Task: estimate the r2SCAN ΔSCF on r2SCAN+rVV10 geometries result for a surface Ru atom (bonded to 9 Ru, and to Co of the adsorbate; level with the adsorbate-free surface's top heavy atom; one of 3 alike) beside the adsorbed product of the step Co(C5H5)(CO)* → Co(C5H5)* + CO* (earlier: CoCp(CO)2 dissociates at its bond to CO) on bare Ru(0001) (coverage 0.99 per nm²) (remark: its lab check passed, but had no case like this; not fully relaxed in its magnetic state; may be in another magnetic state; the product may have lower forms).
Answer: Ru 3d5/2 binding energy (referenced to the Fermi level, calibrated to one measured line) 279.79 eV, ΔBE(Ru 3d5/2) vs. the substrate peak -0.20 eV, initial-state contribution to the Ru 3d5/2 core-level shift relative to the substrate peak -0.15 eV and final-state relaxation term in BE(Ru 3d5/2) − BE(substrate Ru 3d5/2) -0.05 eV